When the band of the Si-Cl stretch of Cl bonded to Si (mixed with the motion of the slab's own bonds; the higher in wavenumber of 2 such; one mode per cell) on Cl/Si(100)-(2×1) at 1 ML coverage (one Cl on each dimerized Si) (1.2 nm² supercell) is calculated with GGA-PBEsol, the ω_harm is 578 cm⁻¹.

When the band of the rock of CH3 bonded to O (6 modes per cell) at the reacting site after the step O-H* + Hf(OMe)4 → O-Hf(OMe)3* + MeOH on α-cristobalite SiO2(101) with 4.9 single silanols per nm² (1.6 nm² cell) is calculated with rev-vdW-DF2 (remark: such values missed their lab check in r2SCAN+rVV10; the product may have lower forms), the intensity-weighted ⟨ν̃_harm⟩ is 1146 cm⁻¹.